DFT results

1. Ba2Zn4BiP3 (C222): r2SCAN+SOC (remark: doubtful: it includes the strain energy of another functional's geometry) mixing energy relative to BaZn2Bi2 and BaZn2P2 in the I4/mmm structure 24.54 meV atom⁻¹
2. BaZn2BiP (F222): OFR2 (remark: doubtful: it includes the strain energy of another functional's geometry) mixing energy relative to BaZn2Bi2 and BaZn2P2 in the I4/mmm structure 78.92 meV atom⁻¹